DFT results

Ag3SO4F (P-43m, no. 215) (-3% uniaxial deformation along [110]) was studied in HSE06, where its calculated density equals 5.649 g/cm^3, its average nearest-neighbor distance ⟨dNN⟩ equals 1.925 angstrom, its minimum first-shell coordination distance d_min of O equals 1.476 angstrom, its longest O bond length in the first coordination shell equals 1.481 angstrom and its strain averaged over the two transverse directions equals 1.414 %.
CoNi3 (R-3m, no. 166) was studied in PBEsol, where its electronic DOS in a window of about ±0.2 eV centered on the Fermi energy equals 1.220 states/eV per atom, its average electron speed at the Fermi level equals 2.973 10⁵ m/s, its spin polarization around the Fermi energy equals -72.89 %, its Hill-averaged shear modulus GH equals 116.8 GPa, its aggregate Young's modulus Y (VRH) equals 300.4 GPa and its second-order elastic constant C11 equals 423.1 GPa.
Ti3GaC (Cmcm, no. 63) was studied in HSE06, where its electronic DOS in a window of about ±0.4 eV centered on the Fermi energy equals 0.456 states/eV per atom.
Sr4CdCuP2As2 (Pm, no. 6) was studied in HSE06, where its ΔHf equals -0.88 eV per atom.
Within GAM, V2CrMoPt8 (Fmmm) (remark: not the ground state; doubtful) is found to have a ΔHf of -0.31 eV per atom.
KAl2NbO6 (R3, no. 146) was studied in MACE-MPA-0 (machine-learned potential), where its ΔHf equals -2.66 eV per atom.
Within r2SCAN, Rb2CsIrO6 (Fm-3m, no. 225) (remark: doubtful: two programs disagree under PBEsol) is found to have an E_onset (α = 10 μm⁻¹) of 1.595 eV, a reflectance at 589 nm of 64.14 %, an index of refraction n for 589 nm light of 1.721, an extinction coefficient κ (λ = 589 nm) of 3.435, an index of refraction n for 193 nm light of 2.952 and an extinction coefficient κ (λ = 193 nm) of 0.955.
Within r2SCAN, CsLiPdH2 (I4mm, no. 107) (remark: doubtful) is found to have a mean high-frequency relative permittivity of 8.791 and a direction-averaged n(0) of 2.965.
Measurements on unstrained PtCoO2 (delafossite, R-3m) find a highest zone-centre phonon of 728 cm⁻¹ (A1g, highest of Raman-active modes only, Raman scattering). Within HSE06, PtCoO2 (R-3m, no. 166) ((0001)-plane biaxial strain: -1.2%) (remark: without LO-TO splitting) is found to have a highest Γ-point phonon frequency of 781 cm-1.
LaInF6 (R-3, no. 148) was studied in r2SCAN (remark: doubtful), where its directionally averaged hole effective mass (harmonic mean) equals 1.399 m0.
Within M06-SX, MgZnSn2As4 (Pc, no. 7) (in the MgZnGe2As4 lattice) is found to have a computed electronic band gap of 1.62 eV.
Rb2Ca2H4ClF (I4/mmm) was studied in rVV10, where its directionally averaged hole effective mass (harmonic mean) equals 0.827 m0, its Hill-averaged shear modulus GH equals 20.50 GPa, its aggregate Young's modulus Y (VRH) equals 50.54 GPa, its second-order elastic constant C11 equals 61.46 GPa and its second-order elastic constant C12 equals 12.43 GPa.
cubic Laves phase ZrCo2 (-0.8% uniaxial deformation along [001]) was studied in PBEsol, where its electronic DOS in a window of about ±0.2 eV centered on the Fermi energy equals 1.229 states/eV per atom, its directionally averaged bare plasma frequency equals 3.887 eV, its free-carrier plasma energy in the ab plane equals 3.889 eV, its c-axis Drude plasma frequency equals 3.883 eV, its product of resistivity and electron mean free path, averaged over directions equals 8.295 10⁻¹⁶ Ω m² and its product of resistivity and electron mean free path in the ab plane equals 8.279 10⁻¹⁶ Ω m².
Within r2SCAN, TaPO5 (P4/nmm, no. 129) is found to have a ΔHf of -2.79 eV per atom.
K2Li2SSe (P4mm, no. 99) was studied in r2SCAN, where its orientation-averaged phonon thermal conductivity at room temperature equals 2.701 W m⁻¹ K⁻¹, its κL perpendicular to c at room temperature equals 3.269 W m⁻¹ K⁻¹, its lattice contribution to the c-axis thermal conductivity at room temperature equals 1.566 W m⁻¹ K⁻¹ and its lattice thermal conductivity (κxx + κyy + κzz)/3 at room temperature with one isotope per element equals 2.748 W m⁻¹ K⁻¹.
Within AM05, Zr2InN (R3m) is found to have an electronic DOS in a window of about ±0.2 eV centered on the Fermi energy of 0.442 states/eV per atom and an average electron speed at the Fermi level of 3.859 10⁵ m/s.
Within MACE-MPA-0 (machine-learned potential), BaHOI (P63mc, no. 186) is found to have a V/N of 27.0 Å^3/atom.
Within SevenNet-0 (machine-learned potential), LuTaS4 (C2/c) is found to have a K0 of 56 GPa.
Mg2Cd3Se3S2 (Cm, no. 8) was studied in r2SCAN, where its CBM effective mass equals 0.18 m0.
Within PBEsol+DMFT, TiZn3 (P63/mmc, no. 194) is found to have a largest lasting magnetic moment of any d shell in the paramagnetic regime of 0.230 Bohr magnetons, a largest instantaneous d-shell magnetic moment of 1.810 Bohr magnetons and a ratio of the quasiparticle effective mass to the band mass of 1.209.
Sn2Pb3Si3 (Cmm2, no. 35) was studied in HSE06, where its computed electronic band gap equals 0.00 eV.
MgCu2Ga (P4/mmm, no. 123) (strained +3.6% in shear between [100] and [001]) was studied in LDA, where its electronic DOS in a window of about ±0.2 eV centered on the Fermi energy equals 0.276 states/eV per atom and its average electron speed at the Fermi level equals 10.69 10⁵ m/s.
Within r2SCAN, SrCa2Te3 (P-3m1) is found to have a ΔHf of -1.96 eV per atom.
BaPt2Ni (R-3m, no. 166) (in the BaIr2Ni lattice) was studied in PBEsol, where its product of resistivity and electron mean free path in the ab plane equals 7.431 10⁻¹⁶ Ω m² and its c-axis resistivity scaling figure of merit (ρ0λ) equals 93.01 10⁻¹⁶ Ω m².
Within r2SCAN, TaZr2W3C3 (P3m1, no. 156) is found to have a V/N of 13.9 Å^3/atom.
Within PET-OMat-S+D3(BJ) (machine-learned potential), BaSr2ZnSi2O8 (P-3m1, no. 164) ((11-20)-plane biaxial strain: -2.25%) is found to have a V/N of 13.0 Å^3/atom.
Within r2SCAN, TiSi3C4 (P-4m2) (remark: doubtful) is found to have a CBM effective mass of 0.37 m0.
Within PBEsol, LaMgPtGe2 (I-4m2, no. 119) is found to have a K0 of 102 GPa.
Within r2SCAN, Rb3VO4 (I-42m, no. 121) (remark: without LO-TO splitting) is found to have a highest Γ-point phonon frequency of 827 cm-1.
Within LDA, ZrCuSn (P63mc) is found to have a V/N of 17.9 Å^3/atom.
Within SCAN+rVV10, CaZrTiPt2 (I-4m2, no. 119) is found to have a V/N of 21.1 Å^3/atom.
Within r²SCAN+D4, NaLiCdO2 (P3m1, no. 156) (+3% biaxial strain parallel to (11-20), zero out-of-plane strain) is found to have a static relative permittivity of 10.9.